ωB97X-D3(BJ) run on gaseous SbOCl3⁻, doublet, anion of: trichlorooxoantimony finished: maximum bond angle θ(Cl-Sb-O) = 109 °